Within ωB97M-V//r²SCAN+rVV10, the ligand transfer F* + AlCl3 → Cl* + AlFCl2, which hands Cl to a top Hf atom (originally bonded to 5 F and 3 O) on fluorinated m-HfO2(-111) with 18.3 F/nm² (cell area 1.31 nm²) (remark: not checked against measurements; the starting site has a lower form; the surface is metastable, as it has a lower form) is found to have an energy of the most stable bound state found, relative to the separated reactants of -1.81 eV. Within PBEsol, the band of the antisymmetric deformation of CH3 bonded to two Rh (mixed with the umbrella of CH3 bonded to two Rh; the higher in wavenumber of 2 such; one mode per cell) at the reacting site after the step AlMe3 → AlMe2* + Me* on clean (111) surface of rhodium (simulation cell of 1.0 nm²) (remark: not checked against measurements; the product may have lower forms) is found to have an IIR per cell (E ⊥ surface) of 0.8 km/mol. An O atom (bonded to 3 In and 1 Zn; 3.83 Å from the defect) at an O vacancy holding one H (charge -1; as H on metal; the missing O was bonded to 1 In and 2 Zn; nearest metals Zn at 1.8 Å, Zn at 2.0 Å, In at 2.1 Å, In at 3.3 Å and Ga at 3.4 Å) in amorphous indium gallium zinc oxide with an atomic ratio of In:Ga:Zn = 3:1:2 was studied in r2SCAN (remark: such values missed their lab check; a learned potential made the glass; it may ionize in a larger cell; metals trap two of the electrons, and in HSE06 such forms are almost never as stable as charge +1), where its ¹⁷O quadrupolar coupling constant C_Q equals -2.61 MHz and its quadrupolar asymmetry parameter ηQ equals 0.55. a-Si2N2O with NH2, OH and NH at 1.7, 3.4 and 3.4 per nm² respectively, after adsorption of 6.8 HCl per nm² (cell area 1.18 nm²) was studied in r²SCAN+rVV10 (remark: a rebuilt layer, which a real surface needn't reach; from a provisional projection; one patch of a glass that a learned potential made; the starting surface has a lower form), where its average H–N ICOHP of added H bonded to 1 N equals -8.38 eV and its mean BO(H–N) by ICOBI, added H bonded to 1 N equals 0.78. Within r²SCAN+rVV10, one N2 molecule on free-standing monolayer h-BN with a divacancy (in its physisorption well) (remark: the molecule can also react with the sheet) is found to have a nitrogen-nitrogen bond length in the molecule of 1.099 angstrom, a maximal single-atom displacement in the host sheet of 0.04 angstrom and a total spin magnetic moment of 0.00 Bohr magnetons. Within B3LYP-D4/C-PCM, the first intermediate in the aqueous cleavage of the Si-Si bond of SiH(SiH3)2-SiH3 (a cluster model of silicon) by F⁻ (4 further explicit waters, etchant at 1 mol/L, associative path; at this point: adduct) is found to have an internuclear distance of the scissile Si–Si bond to the leaving group of 2.455 angstrom, a Si-F bond length (entering group) of 1.988 angstrom and an angle between the newly bound group and the leaving group at the reaction center of 176 °. The reaction CH3* + H* → CH4(g) (recombinative desorption) at two neighbouring top atoms (N-CH3 and N-H) on InN(000-1) surface with spectator H adatoms away from the reaction site (θ_H = 0.75 ML, cell area 1.30 nm²) was studied in HSE06-D3(BJ)//r²SCAN+rVV10 (remark: not checked against measurements; its electronic state is in doubt), where its reaction energy ΔE before by-product desorption, products adsorbed equals 3.68 eV and its desorption energy of the gaseous product equals 0.17 eV. Carbon on the silicon site complexed with a vanadium atom occupying a silicon lattice site in 4H-silicon carbide (4H polytype, charge 0, spin 1/2, on the quasi-cubic site of Si and the quasi-cubic site of Si, about C1 symmetry, nucleus: C with 3 Si at 1.87 to 1.88 Å and 1 V at 1.99 Å, 1.99 Å from the atom with the most spin) was studied in HSE06, where its isotropic HFCC for ¹³C equals -19.7 MHz, its ¹³C anisotropic hyperfine parameter b (A∥ = a + 2b) equals 0.99 MHz, its Voronoi atomic spin population ρ equals -0.014 electrons, its Ns↑ − Ns↓ in the atom's PAW sphere equals -0.003 electrons and its p-orbital spin population in the atom's PAW sphere equals -0.017 electrons. Within HSE06 on r²SCAN geometries, amorphous GeO2 with one added Ni atom (lowest-energy site per supercell, averaged over supercells) (remark: not checked against measurements; a learned potential made the glass; charge or spin leaves the guest in some cells; this method may prefer other sites; inside a band) is found to have a triple donor level (3+/2+) above Ev of -0.57 eV. An O atom (bonded to 2 In and 1 Zn; to 2 In and 2 Zn without the defect; 3.08 Å from the defect) at an O vacancy (charge +2; the missing O was bonded to 3 In and 1 Zn; nearest metals In at 2.3 Å, In at 2.3 Å, In at 2.6 Å, Zn at 2.7 Å and In at 3.3 Å) in amorphous In-Zn oxide (In:Zn = 2:1) was studied in r2SCAN (remark: such values missed their lab check; a learned potential made the glass; includes a lasting rearrangement of the glass), where its ¹⁷O quadrupolar coupling constant C_Q equals 5.57 MHz and its quadrupolar asymmetry parameter ηQ equals 0.84. Within RPBE ΔSCF on r²SCAN+rVV10 geometries, a surface Co atom (bonded to H and 9 Co, and to C of the adsorbate; level with the adsorbate-free surface's top heavy atom; one of 2 alike) beside intact adsorbed MgCp2 on clean (0001) surface of cobalt (θ = 1.19 nm⁻²) (remark: its lab check passed, but had no case like this; partly dissociated, with a bond stretched by over 18%; at best metastable, as a reacted form is lower; about the mean of a spin-split line) is found to have a XPS chemical shift of Co 2p3/2 from the substrate component of -0.16 eV. the reactant complex of the gas-phase ligand exchange NbH3Cl2 + BH3 → NbH4Cl + BH2Cl (singlet) was studied in ωB97X-D3(BJ), where its Nb–Cl distance (bond broken in the reaction) equals 2.31 angstrom, its Mayer bond order of the reaction's scissile Nb–Cl bond equals 1.07, its B–H distance (bond broken in the reaction) equals 1.28 angstrom, its Mayer bond order of the reaction's scissile B–H bond equals 0.64, its distance between the Nb and H atoms that become bonded in the reaction equals 1.96 angstrom and its Mayer bond order for the niobium–hydrogen bond established in the course of the reaction equals 0.33. Within RPBE on r²SCAN+rVV10 geometries, a shorted capacitor of wurtzite Al0.67Sc0.33N (0001) between Mo(110) electrodes (8 cation planes thick, ordered alloy with zigzag chains of the rarer cation, bcc Mo strained to fit the film, single domain, with Y in place of all the outermost cations at its top interface) (remark: not checked against measurements; an interface reacted; carriers spilled into the film in r2SCAN+rVV10, so barriers and fields reflect a pinned band edge, not the interface; such voltages were far off in lab checks, mostly with the wrong sign) is found to have a top-minus-bottom electron barrier asymmetry at D = 0, expressed as a voltage of -0.55 V. A suspended (100)-oriented film, 3.9 nm in thickness, of intermetallic PtAl (P213) (32-atomic-layer slab, Al/Pt termination on both sides, each cleaved 0.92 Å above the next Al/Pt layer, in-plane current along the less conductive <100> direction at 300 K) was studied in PBEsol on rescaled r²SCAN geometries (remark: not checked against measurements), where its width-normalised ballistic conductance for a chemical potential shift of -0.2 eV equals 15.1 G₀/nm, its width-normalised ballistic conductance for a chemical potential shift of -0.1 eV equals 10.3 G₀/nm, its width-normalised ballistic conductance for a chemical potential shift of +0.1 eV equals 8.19 G₀/nm and its width-normalised ballistic conductance for a chemical potential shift of +0.2 eV equals 8.46 G₀/nm. interstitial O near the a-HfO2/a-InGa3Zn2O8 interface (in a-InGa3Zn2O8 1.0 Å from interface 2, nearest neighbours 1 Hf + 1 In + 2 O when q = +2, 2 Hf + 1 In when q = -2) was studied in HSE06 (remark: one site in one model; this method missed its lab check), where its Et − Ev (+1/0), a-InGa3Zn2O8 equals 1.03 eV, its E_CBM(a-InGa3Zn2O8) − ε(+1/0) equals 1.83 eV, its Et − Ev (+1/0), a-HfO2 equals 0.94 eV and its E_CBM(a-HfO2) − ε(+1/0) equals 4.62 eV. Within PBEsol, Ag on the Al site at the (112)[1-10] symmetric tilt grain boundary in θ-CuAl2 (solute coverage of one atom per 0.83 nm²) (remark: not checked against measurements) is found to have a segregation energy at the most stable site, relative to a substitutional site in bulk CuAl2 (negative = favorable segregation) of -0.56 eV. The reaction InCH3(g) + H* → InH(CH3)* (insertion in a surface bond) at a surface Al atom on H-covered AlN(0001) surface (θ_H = 0.75 ML, cell area 1.00 nm²) was studied in RPBE//r²SCAN+rVV10 (remark: not checked against measurements; a lower path may exist; other bonds change too), where its reverse reaction barrier equals 1.36 eV. Within r²SCAN+rVV10, the band of the in-plane vibration of H bonded to three Ir (mixed with the wag of SiH2 bonded to three Ir; the higher in wavenumber of 2 such; one mode per cell) at the reacting site before the step SiH3* → SiH2* + H* (earlier: SiH4 dissociates at its bond to H) on clean (111) surface of iridium (simulation cell of 1.0 nm²) (remark: such values missed their lab check in r2SCAN+rVV10; one H had left the Si atom beforehand, which the equation doesn't show) is found to have a harmonic vibrational wavenumber ν̃ of 692 cm-1 and a harmonic band position after H → D exchange of 499 cm-1. A Si atom (in SiH3; bonded to 3 H, and to N of the surface) of reacted Si2H6 (split into SiH2 (on N and Si), H (on Si) and SiH3 (on N and Si)) on pristine β-Si3N4(0001) (θ = 0.67 nm⁻²) was studied in PBEsol ΔSCF on r²SCAN+rVV10 geometries (remark: its lab check passed, but had no case like this; the surface is metastable, as it has a lower form; other products may be lower), where its binding energy Eb of the silicon 2p3/2 level with respect to the vacuum level of the surface without adsorbates (calibrated to one measured line) equals 107.28 eV and its XPS chemical shift of Si 2p3/2 from the substrate component equals 0.55 eV. Within r²SCAN on r²SCAN+rVV10 geometries, a Si atom (bonded to H and 3 N) of intact adsorbed SiH(NMe2)3 on clean (110) surface of tungsten (θ = 0.88 nm⁻²) (remark: at best metastable, as a reacted form is lower) is found to have an initial-state Bader charge of Si (no core hole) of 2.42 e, an atoms-in-molecules (AIM) charge on Si with the core vacancy present and its charge counted of 1.72 e and a core-hole-induced increase in the adsorbate's Bader electron count (overestimates CT) of 0.89. the gas-phase protolysis GeCl4 + CH3CH(CH3)OH → GeCl3OCH(CH3)2 + HCl was studied in PW6B95-D3(BJ)//ωB97X-D3(BJ), where its reaction enthalpy ΔHr (298 K) equals 16.3 kJ mol⁻¹. Within binary-encounter-Bethe (BEB) theory on G0W0 levels//ωB97X-D3(BJ), gaseous ZrMeF (name: fluoro(methyl)zirconium) (remark: not checked against measurements; a ground state's spin is unsure) is found to have a total electron ionization cross section at 8 eV of 0.376 Å², a total electron ionization cross section at 10 eV of 1.12 Å², a total electron ionization cross section at 12 eV of 1.98 Å², a total electron ionization cross section at 15 eV of 3.23 Å², a total electron ionization cross section at 20 eV of 5.46 Å² and a total electron ionization cross section at 30 eV of 8.13 Å². Within r2SCAN, O on N's site with added H near the interface of Si3N4 on the polar faces of GaN (3.9 Å from the Si3N4/Ga-face GaN(0001) interface (interface 1), on the GaN side) (remark: one site in one model; not checked against measurements) is found to have an energy cost of removing the bound H as a free atom with the Fermi energy at the valence band edge Ev of GaN of 2.30 eV, an Eb vs. free H atom (EF = Ev + Eg/2 in GaN, > 0 if bound) of 1.11 eV and an energy released on binding a free H atom with the Fermi level at the bottom of the GaN conduction band of 1.61 eV. Within r2SCAN, interstitial H in ZrSiO4 (I41/amd) (charge +1, C1 symmetry, atom: the defect's H, with 1 O and 1 Zr as neighbours) is found to have an angle at the hydrogen atom between its bonds to O and Zr of 64 °, a d(H···O) to the closest acceptor that O–H points towards of 1.88 angstrom, an O···O separation in the O–H···O contact with the nearest acceptor that the bond faces of 2.86 angstrom and an O–H···O bond angle for the closest acceptor that O–H points towards of 166 °.